Calculated properties

formula, symmetry, case, theory, result
NiCo2F6, P42/mnm, at 600 K, r2SCAN+U, lattice thermal conductivity 5.1 W/(m K); isotopically pure lattice thermal conductivity 5.1 W/(m K); lattice thermal conductivity in 100 nm grains 4.3 W/(m K); lattice thermal diffusivity 1.5 mm²/s; isochoric heat capacity 3.45 MJ/(m³ K); heat capacity weighted anharmonic linewidth percent of frequency 4.9
InGa2N3, Cmc21, at 300 K, r2SCAN meta-GGA, lattice thermal conductivity 66 W/(m K); isotopically pure lattice thermal conductivity 70 W/(m K); lattice thermal conductivity in 100 nm grains 21 W/(m K); lattice thermal diffusivity 28 mm²/s; isochoric heat capacity 2.40 MJ/(m³ K); heat capacity weighted anharmonic linewidth percent of frequency 0.26
WY6O12, R-3, for T = 600 K, r2SCAN meta-GGA, lattice thermal conductivity (a) 2.4 W/(m K); lattice thermal conductivity (b) 2.4 W/(m K); lattice thermal conductivity (c) 2.9 W/(m K)
Al2MgTeS6, C2/c, for T = 600 K, r2SCAN meta-GGA, lattice thermal conductivity (a) 1.5 W/(m K); lattice thermal conductivity (b) 1.4 W/(m K); lattice thermal conductivity (c) 1.8 W/(m K)
CrYTeO6, P-31c, for T = 600 K, r2SCAN+U, lattice thermal conductivity (a) 6.8 W/(m K); lattice thermal conductivity (b) 6.8 W/(m K); lattice thermal conductivity (c) 4.6 W/(m K)
La3O4Br, Cmcm, at 300 K, r2SCAN meta-GGA, lattice thermal conductivity (a) 4.4 W/(m K); lattice thermal conductivity (b) 2.0 W/(m K); lattice thermal conductivity (c) 3.7 W/(m K)
CaPdF6, P-31c, at 300 K, r2SCAN meta-GGA, lattice thermal conductivity 1.9 W/(m K); isotopically pure lattice thermal conductivity 1.9 W/(m K); lattice thermal conductivity in 100 nm grains 1.7 W/(m K); lattice thermal diffusivity 0.77 mm²/s; isochoric heat capacity 2.42 MJ/(m³ K); heat capacity weighted anharmonic linewidth percent of frequency 4.1
tetragonal lanthanum oxyfluoride, P4/nmm, for T = 300 K, r2SCAN meta-GGA, lattice thermal conductivity (a) 8.4 W/(m K); lattice thermal conductivity (b) 8.4 W/(m K); lattice thermal conductivity (c) 4.8 W/(m K)
W3Sc2Ba6O18, R-3m, for T = 300 K, r2SCAN meta-GGA, lattice thermal conductivity (a) 3.7 W/(m K); lattice thermal conductivity (b) 3.7 W/(m K); lattice thermal conductivity (c) 2.8 W/(m K)
ordered RuSb0.5As1.5, Pm, for T = 300 K, r2SCAN meta-GGA, lattice thermal conductivity (a) 20 W/(m K); lattice thermal conductivity (b) 25 W/(m K); lattice thermal conductivity (c) 20 W/(m K)
CaCoF6, R-3, at 300 K, r2SCAN+U, lattice thermal conductivity 1.7 W/(m K); isotopically pure lattice thermal conductivity 1.7 W/(m K); lattice thermal conductivity in 100 nm grains 1.5 W/(m K); lattice thermal diffusivity 0.68 mm²/s; isochoric heat capacity 2.56 MJ/(m³ K); heat capacity weighted anharmonic linewidth percent of frequency 6.2
Sn2Bi2Te5, P-3m1, for T = 300 K, r2SCAN+rVV10, lattice thermal conductivity 1.1 W/(m K); isotopically pure lattice thermal conductivity 1.1 W/(m K); lattice thermal conductivity in 100 nm grains 0.91 W/(m K); lattice thermal diffusivity 0.88 mm²/s; isochoric heat capacity 1.22 MJ/(m³ K); heat capacity weighted anharmonic linewidth percent of frequency 3.2
MgCaK2Sb2, P-4m2, for T = 600 K, r2SCAN+rVV10, lattice thermal conductivity 1.0 W/(m K); isotopically pure lattice thermal conductivity 1.0 W/(m K); lattice thermal conductivity in 100 nm grains 0.84 W/(m K); lattice thermal diffusivity 0.85 mm²/s; isochoric heat capacity 1.18 MJ/(m³ K); heat capacity weighted anharmonic linewidth percent of frequency 5.6
NiBaAtO6, C2, for T = 300 K, r2SCAN+U, lattice thermal conductivity (a) 5.1 W/(m K); lattice thermal conductivity (b) 4.6 W/(m K); lattice thermal conductivity (c) 3.2 W/(m K)
ordered BaSe0.5S0.5, R-3m, for T = 300 K, r2SCAN+rVV10, lattice thermal conductivity 5.3 W/(m K); isotopically pure lattice thermal conductivity 5.4 W/(m K); lattice thermal conductivity in 100 nm grains 3.5 W/(m K); lattice thermal diffusivity 4.5 mm²/s; isochoric heat capacity 1.17 MJ/(m³ K); heat capacity weighted anharmonic linewidth percent of frequency 1.6
2H-silver gallium oxide, P63/mmc, for T = 600 K, r2SCAN meta-GGA, lattice thermal conductivity 9.9 W/(m K); isotopically pure lattice thermal conductivity 9.9 W/(m K); lattice thermal conductivity in 100 nm grains 7.6 W/(m K); lattice thermal diffusivity 3.0 mm²/s; isochoric heat capacity 3.25 MJ/(m³ K); heat capacity weighted anharmonic linewidth percent of frequency 3.5